Calculated properties

formula; system; theory; remark; result
loss of one H atom from adsorbed SiH2CH3 to the surface, forming SiHCH3* and H*, on Si-terminated CoSi2(111); -; optB88-vdW//rev-vdW-DF2; the same calculation in rev-vdW-DF2 missed its lab check; Ea from the adsorbed reactant 0.19 eV
reaction acac* → CH3C(CH)O* + CH3CO* on Ir(211); acac: acetylacetonate; r2SCAN+rVV10//rev-vdW-DF2; the same calculation in rev-vdW-DF2 missed its lab check; Ea from the adsorbed reactant 0.68 eV
decomposition of surface-bound CH3CH(CH3)C(CH3)CH3 to surface-bound CH3C(CH3)C(CH3)CH3 and hydrogen adatom on Ru(10-15); -; RPBE//rev-vdW-DF2; -; Ea from the adsorbed reactant 0.07 eV
decomposition of surface-bound SiHI to surface-bound SiH and iodine adatom on Cu(111); -; optB88-vdW//rev-vdW-DF2; the same calculation in rev-vdW-DF2 missed its lab check; Ea from the adsorbed reactant 0.09 eV
the reaction CNH2* → CNH* + H* on Si-terminated HfSi(210) (axes b < c < a); -; RPBE//rev-vdW-DF2; -; Ea from the adsorbed reactant 1.19 eV
reaction Rh(C2H4)2(Cp)* → Rh(C2H4)(Cp)* + C2H4* on Rh(111) precovered with 1.9 (Cp) per nm²; simulation cell of 1.57 nm² in the surface plane; rev-vdW-DF2; "this method missed its lab check on clean surfaces' barriers; only an estimate, as no saddle converged"; "Ea from the adsorbed reactant 1.08 eV; TS energy shift, covered minus clean surface, gas-referenced -0.05 eV"
the reaction Mo(CH2CHCH2)Cp(CO)2* → Mo(CH2CHCH2)(CO)2* + (Cp)* on Mo(110) precovered with 4.6 H per nm²; 1.75 nm² cell; r2SCAN+rVV10//rev-vdW-DF2; "the same calculation in rev-vdW-DF2 missed its lab check on clean surfaces' barriers; a bond is so stretched that an adsorbate may be little more than its pieces; an adsorbed state may be short-lived; DFT didn't follow the whole path"; Ea from the adsorbed reactant 2.01 eV
decomposition of surface-bound CH2CCHC to surface-bound CHCCHC and hydrogen adatom on Co(0001); -; optB88-vdW//rev-vdW-DF2; the same calculation in rev-vdW-DF2 missed its lab check; Ea from the adsorbed reactant 0.55 eV
the reaction BBB* → B2* + B* on Al/Sc-terminated Al3Sc(111); -; rev-vdW-DF2; "this method missed its lab check; the surface itself rearranges"; Ea from the adsorbed reactant 0.88 eV
the reaction Mo(CO)4* → Mo(CO)3* + CO* on Si-terminated hexagonal MoSi2(10-11); -; rev-vdW-DF2; this method missed its lab check; Ea from the adsorbed reactant 0.52 eV
the reaction BN* → B* + N* on Al-terminated γ-TiAl(110); -; rev-vdW-DF2; this method missed its lab check; Ea from the adsorbed reactant 0.83 eV
loss of one H atom from adsorbed Ti(NH3) to the N/Ti-terminated TiN(100) surface, leaving Ti(NH2)* and H*; -; rev-vdW-DF2; "this method missed its lab check; the barrier may be too low, as DFT didn't follow the whole path"; Ea from the adsorbed reactant 0.53 eV